Computed values

At the PET-OMat-S (machine-learned potential) level, the (11-20) face of CuPt-ordered AlGaAs2 (8.0 Å thick) shows a surface energy γ of 0.63 J/m^2. According to MACE-MPA-0 (machine-learned potential), NbTaV2O8 (#25) has a maximum zone-centre vibrational frequency of the computational cell of 941.7 cm⁻¹ and a formation energy referenced to the Pmma phases of VNbO4 and VTaO4 of -3.799 meV per atom. According to DFT-PBEsol, the (001) surface of GeSiO4 (P-421m) (11.2 Å film) has an electron affinity (EA) of 5.50 eV. At the DFT-PBEsol level, Bi substituting for Se in Zn2SSe (P-4m2) (under -0.8% of biaxial strain in the (001) plane, 1 in 8) shows a substitution energy of 3.25 eV.